With r2SCAN on HSE06 geometries, we obtain for the Ti_i defect in monoclinic hafnia (charge +1, spin 1/2, about Ci symmetry, nucleus: Hf with 7 O at 2.03 to 2.24 Å, 3.3 Å from the atom with the most spin, mean of 2 alike) (remark: hardly checked against measurements for such a metal; the isotropic part lacks core polarization) a ¹⁷⁷Hf Fermi contact hyperfine interaction of 2.26 MHz and an axial part (A∥ − A_iso)/2 of the ¹⁷⁷Hf hyperfine tensor of 0.17 MHz.